Simulation summary

tetragonal Ti<sub>2</sub>N (space group P4<sub>2</sub>/mnm), diffusion of interstitial In; PBEsol on r2SCAN geometries (remark: not checked against measurements; a lower, disordered structure isn't counted); energy barrier for migration parallel to [001]: 0.29 eV; 3D migration barrier: 2.24 eV; dissolution energy of In at the rate-limiting saddle point (reference: bulk indium): 6.79 eV